Computed values

| compound | system | theory | remark | result |
|---|---|---|---|---|
| peroxide center from intrinsic hole trapping (q = +2) in amorphous indium-gallium-zinc oxide with a metal atom ratio of 2:1:1 | on atoms within a few Å of an O site at the top of the valence band, originally bonded to Ga at 1.88 Å, Zn at 1.88 Å, Zn at 1.91 Å | DD-PBE0 | a learned potential made the glass; not checked against measurements, and a related check on crystals missed; one site in one model | transition level (2+/0) below Ec 1.96 eV; transition level (2+/0) above Ev 1.24 eV |
| gaseous CF3OCF=CF2 | name: perfluoro(methyl vinyl ether) | r2SCAN-D4//ωB97X-D3(BJ) | not checked against measurements | vertical detachment energy of the anion 2.14 eV |
| surface reaction SiC(a) → C(a) + Si(a) on the Mo(321) facet | - | RPBE//rev-vdW-DF2 | - | activation energy from the adsorbed reactant 0.67 eV |
| amorphous In-Ga oxide (In:Ga = 1:5) | O atom (bonded to 3 Ga; 3.40 Å from the defect) at interstitial H (charge -1; as a hydroxyl; nearest metals Ga at 2.6 Å, Ga at 2.6 Å, Ga at 2.7 Å, Ga at 2.8 Å and Ga at 2.8 Å) | HSE06 on r2SCAN geometries | such values missed their lab check; a learned potential made the glass; metals trap two of the electrons, and in HSE06 such forms are almost never as stable as charge +1; includes a lasting rearrangement of the glass | ¹⁷O quadrupole coupling constant (C_Q) 4.78 MHz |
| 1e⁻ reduction of aqueous [Fe(CN)2(H2O)4]⁺ | ligand, in any protonation state: cyanide | PBE0-D3(BJ)/SMD//B3LYP-D4 with 12 explicit outer waters | the method's mean absolute error on like measurements is 0.19 V | standard reduction potential E° versus the standard hydrogen electrode 0.86 V |
| Zn-Ti co-doped wurtzite AlN with 16.7% Zn and 16.7% Ti on the cation sites | (0001) film at 0% biaxial strain, one quasi-random Al32Zn8Ti8N48 cell | r2SCAN+rVV10 | not checked against measurements | lattice parameter a 3.164 Å; lattice parameter c 5.029 Å |
| aqueous GeF3-OGe(OH)3 + H3PO4 reaction (Ge–O cleavage, GeO2 cluster model) | 3 further explicit waters, etchant at 1 mol/L, associative path | LC-ωPBE-D3(BJ)/SMD//B3LYP-D4 | this method missed its lab check | activation free energy at 25 °C (largest rise from the reactants or any earlier minimum) 49.0 kJ/mol; log10 of the per-bond transition state theory rate in s⁻¹ at 25 °C in 1 M etchant 4.2 |
| methylated amorphous SiO2 with 2.8 Si-CH3/nm² and 1.4 OH/nm² (model of SiOCH) | reaction O-H* + SiH2I2 → O-SiH2I* + HI, 1.45 nm² cell | ωB97M-V//r2SCAN+rVV10 | r2SCAN+rVV10 missed its lab check on barriers; one patch of a glass that a learned potential made; the slab may have a lower form | activation barrier from the adsorbed state 0.92 eV; saddle-point energy relative to the isolated reactants 0.26 eV |